Calculations on the zirconium nickel silicide Zr2Ni12Si7 (space group P-3, No. 147) with MACE-MPA-0 (machine-learned potential) yield a Hill shear modulus of 67.74 GPa, a Young's modulus E in the Hill approximation of 178.2 GPa, an elastic modulus C11 of 251.3 GPa, an elastic modulus C12 of 116.3 GPa, an elastic modulus C13 of 128.4 GPa and an elastic modulus C33 of 201.4 GPa. Calculations on 4H(a)-TaSe2 with LDA yield a density of states within about 0.4 eV of the Fermi energy of 0.645 states/eV per atom. Calculations on scotlandite (PbSO3) ([010]–[100] shear strain: +3.6%) with r2SCAN yield an electron band mass of 0.71 m_e. Calculations on C24H15F6O8PTe8 (space group P-1, No. 2) with PBEsol+D3(BJ) (remark: doubtful: it includes the strain energy of another functional's geometry) yield a formation energy per atom of -0.30 eV per atom. Calculations on Cu3SbTe4 (space group P-43m) with WC yield a density of states within about 0.2 eV of the Fermi energy of 0.426 states/eV per atom. With PET-OMat-S (machine-learned potential), we obtain for MgTaCo2 (space group Fm-3m) a volume of 13.7 A^3/atom. With r2SCAN, we obtain for Hg3Mn4S3Te4 (space group R3m, No. 160) (lattice parameters set to Hg3Zn4S3Te4 values) an average distance from each atom to its closest neighbor of 2.551 Å and a mean distance d_avg of the 4 nearest atoms from the Mn site of 2.575 Å. With PBEsol, we obtain for Ge5SSe3Te (space group R3m, No. 160) a formation energy per atom of -0.21 eV per atom.